compound, space group, case, method, remark, result
HF on the fluorinated β-Ga2O3(010) surface carrying 2.9 terminal and 8.7 bridging F atoms per nm², -, "not dissociated, surface concentration 0.73E14 cm-2", rev-vdW-DF2//r²SCAN+rVV10, "not checked against measurements; the surface is metastable, as it has a lower form", "electronic adsorption energy ΔE_ads, exothermic negative -1.13 eV"
polar Pca2₁ phase of Hf0.5Zr0.5O2 with 12.5 cat.% Ga and 12.5 cat.% Nb, -, "fully relaxed, single Hf12Zr12Ga4Nb4O64 SQS", r2SCAN meta-GGA, not checked against measurements, cell parameter a 5.343 angstrom; b-axis length 4.995 angstrom; c-axis length 5.049 angstrom
one H2 molecule on free-standing monolayer h-BN with a four-atom hole (one N and its three neighbours) whose 6 rim atoms each carry one H, -, at the transition state for permeation, HSE06-D3(BJ) on r²SCAN+rVV10 geometries, -, calculated Γ-point band gap (74-atom sheet supercell) 5.62 eV
polar Pca2_1 Hf0.5Zr0.5O2(001) slab between the Ti faces of two TiN(111) electrodes shorted together, -, "8 cation planes thick, ordered alloy, rock-salt TiN strained to fit the film, abrupt single-domain model, polarization counted from cubic fluorite, with 1/6 O added for each outermost cation at its top interface", RPBE on r²SCAN+rVV10 geometries, not checked against measurements, energy difference between polarization states (up minus down) -0.07 J/m2
a-SiO2/a-InGaZnO4 stack (model 2), -, O atom (bonded to 1 H at 0.98 Å and 1 Si at 1.66 Å with an angle of 114°; bonded to the added H; 0.5 Å into the amorphous InGaZnO4 from the interface) at an O vacancy with added H (charge +3; 0.4 Å into the amorphous InGaZnO4 from the interface) in a stack, r²SCAN ΔSCF on HSE06 geometries, atoms' shifts narrowly missed their lab check; one small model of the interface; includes a wider rearrangement of the stack; atoms move off their sites; the passivant doesn't stay bonded at the defect, ΔEB(O 1s) relative to the same atom in the defect-free system 2.84 eV
"GaN(0001), with NH2 on three in four of the top Ga atoms and NH3 on the rest", -, "band of the umbrella of NH3 bonded to Ga (3 modes per cell), 1.0 nm² cell", rev-vdW-DF2, the slab has an unscreened polarization field, intensity-weighted ⟨ν̃_harm⟩ 1243 cm⁻¹
RP-type layered perovskite Ca3Hf2O7, -, "(001) film at -2% biaxial strain, space group Cmc21, the ideal Ruddlesden-Popper cell's axes a ≤ b", DFT (PBEsol), not checked against measurements, average Hf polar off-centering along a 0.028 angstrom; average b-axis polar displacement of hafnium atoms 0.028 angstrom; mean polar off-centring of hafnium along the c axis 0.000 angstrom; ionic polarisation using formal charges 11.6 μC/cm2
vacuum-separated HfO2 (011) slab containing 8 cation planes and constructed from the non-centrosymmetric orthorhombic structure (space group Pca2_1), -, "c as the polar axis, biaxial strain of -1.5%, OH⁻/H⁺ adsorbed on the positive/negative polar surfaces, 1 each per 36 Å²", one-shot HSE06 on r²SCAN+rVV10 orbitals and geometries, not checked against measurements, "surface energy σ (mean of both faces, relative to the equally strained crystal and free H2O at 0 K) 1.1 J/m2; energy relative to the bulk monoclinic (P21/c) phase without strain and free H2O at 0 K 405.5 meV per cation; parent-crystal energy at the film's strain, referenced to the bulk monoclinic P21/c phase at zero strain 93.2 meV per cation"
an isolated pair of neutral Li and Cd atoms, -, "lowest electronic state found, relative to the separate atoms", scalar-relativistic ωB97M-V, not checked against measurements, E_int at R = 1.4 Å 7.525 eV; E_int at R = 1.5 Å 5.477 eV; E_int at R = 1.6 Å 4.017 eV; E_int at R = 1.8 Å 2.200 eV; E_int at R = 2 Å 1.119 eV; E_int at R = 2.2 Å 0.441 eV
gas-phase reaction Ga(tBu)Cl2 → GaHCl2 + Me2C=CH2, -, -, ωB97M-V//PBE0-D3(BJ), not checked against measurements, "heat of reaction at 298 K (ΔH, negative if exothermic) 98.9 kJ/mol; Gibbs free energy change of the reaction at 298 K and 1 bar 51 kJ/mol; Gibbs free energy change of the reaction at 500 K and 1 bar 16 kJ/mol; Gibbs free energy change of the reaction at 700 K and 1 bar -18 kJ/mol"
clean Si(001)-2×1 with a single Sb atom immediately beneath the site, -, "reaction BH3(g) → BH2* + H* (dissociative adsorption) at the two atoms of one dimer (bare Si and bare Si), 2.36 nm² supercell", rev-vdW-DF2//r²SCAN+rVV10, not checked against measurements, reactant adsorption energy (negative if bound) -1.74 eV; energy change on going from the separated reactants to the product -1.68 eV
Ge(100)(2×1) with two H atoms per dimer (one on each Ge), -, "etch step (*Ge)2(*GeH)GeH + NH3(g) → (*Ge)(*GeH)GeH(NH2) + *GeH (NH3 breaking the Ge-Ge back bond), cell area 1.28 nm²", r²SCAN+rVV10, this method missed its lab check on barriers, activation energy from the adsorbed state 1.71 eV; relative TS energy (separated reactants = 0) 1.44 eV; reverse barrier 0.49 eV; overall forward barrier (maximum energy rise between any two states in reaction order) 1.71 eV
"OH-terminated wz-CoO(0001), 5.7 bridge-bonded OH per nm², a model for cobalt's native oxide", -, "reaction C5H7O2* + H* → Hacac at a full inhibitor layer of acetylacetone (enol) (bound by Hacac + OH* → C5H7O2* + H2O; 2.8 per nm²), surface cell area 1.40 nm²", transition-state theory on HSE06-D3(BJ)//r²SCAN+rVV10, r2SCAN+rVV10 missed its lab check on layers' densities and losses, "log10 of the net turnover frequency in s⁻¹ at 150 °C, neglecting competing reactions -18.7; log10 of the net turnover frequency in s⁻¹ at 250 °C, neglecting competing reactions -11.6; log10 of the net turnover frequency in s⁻¹ at 350 °C, neglecting competing reactions -6.8; log10 of the net turnover frequency in s⁻¹ at 450 °C, neglecting competing reactions -3.4"
diamond cubic Si, Fd-3m, "Pd on Si's site, charge 0, atom: Si with 3 Si at 2.30 to 2.39 Å and 1 Pd at 2.34 Å, 2.3 Å from the defect", r²SCAN ΔSCF, such values missed their lab check; the ground state's spin is unsure; one k-point can split like atoms by about 0.3 eV; the frozen core may make Si's shifts 10 to 20% too large, "ΔEB(Si 2p) relative to the perfect crystal -0.66 eV; initial-state component of the silicon 2p XPS chemical shift, referenced to the defect-free host -0.47 eV; final-state relaxation contribution to the Si 2p BE shift from the perfect-lattice value -0.19 eV"
gas-phase dissociative ionization e⁻ + i-Si4H10 → SiH(SiH3)2⁺ + SiH3 + 2 e⁻, -, -, r²SCAN-D4//ωB97X-D3(BJ), not checked against measurements, thermochemical threshold at 0 K 10.49 eV
elementary step cyclo[CCH(O)CH2CH2CCHCH2CH2]* + O* -> cyclo[CCH(O)CH2CH2CCHCH2CH]* + OH* on the Rh(111) surface, -, -, rev-vdW-DF2, not checked against measurements, reaction energy with each species adsorbed separately -0.12 eV